Simulation summary

Within DFT-LDA, MgIn2SeSTe2 (P1) (remark: doubtful: it includes the strain energy of another functional's geometry) is found to have a mixing energy relative to MgIn2Se2Te2 and MgIn2S2Te2 in the C2 structure of 0.285 meV per atom.